DFT results

Calculations on Ag2Mn3V3O12 [C2/c] with r2SCAN+U shifted to the HSE06 gap yield a refractive index in the long-wavelength limit of 2.42, a high-frequency dielectric constant ε_∞ of 5.88, a refractive index at 589 nm of 2.52, an optical birefringence (λ → ∞) of 0.144, a birefringence Δn at 589 nm of 0.640 and a photon energy hν at the 1 per micron onset of direct absorption of 1.25 eV.
Calculations on CuAu₃F₉ [C222₁] with r²SCAN yield a net magnetic moment μ of 0.08 μB per atom.
Calculations on CsNa₂MnO₄ [I4̄2m] with r2SCAN+U yield an electron occupation of the 5p subshell per cesium atom of 5.9, a Cs 5p-band center vs. VBM (occupied states) of -7.66 eV, an electron occupation of the 3d subshell per manganese atom of 4.8, a Mn 3d-band center vs. VBM (occupied states) of -4.34 eV, an electron occupation of the 2p subshell per oxygen atom of 5.0 and an O 2p-band center vs. VBM (occupied states) of -2.86 eV.
Calculations on CsNaSb [I4/mmm] with r2SCAN+SOC yield an energy separation of the spin-split valence bands of 0.00 meV, a valence-band spin-splitting coefficient α of 0.00 eV Å, a conduction-band spin splitting of 0.00 meV and a linear spin-splitting coefficient of the conduction band of 0.00 eV Å.